compound  space group  case  method  relative volume change [%]
rhombohedral Bi2Te3  -  at 4.5 GPa  r2SCAN+D3(BJ)  -9.859
tetragonal LiCd2GaTe4  I-42m  at 3 GPa  r2SCAN  -7.176
rhombohedral Al6WO12  R-3  at 2 GPa  r2SCAN  -0.812
trigonal TaNbSi3C5  P3m1  at 4.5 GPa  r2SCAN  -2.062
CsYHgBr6  P312  at 1 GPa  r2SCAN  -9.224
rhombohedral InGa4N2As3  R3m  at 3 GPa  r2SCAN  -3.269
rhombohedral LaAuO2  R-3m  at 12 GPa  r2SCAN  -8.964
tetragonal BeZnS2  P-4m2  at 6 GPa  PBEsol  -5.849